Simulation summary

gas-phase reaction CuCp(PEt3) → CuCp + PEt3 by PBE0-D3(BJ) → R(Cu-P_LG) in the reactant, LG = leaving group 2.114 angstrom, sum of Wiberg-Mayer bond orders to the leaving ligand 0.62, reciprocal of the compliance constant of the bond that breaks 189 N/m, QTAIM charge of the leaving ligand in the reactant 0.22 e, bond snapping energy (electronic, unrelaxed fragments) 247 kJ/mol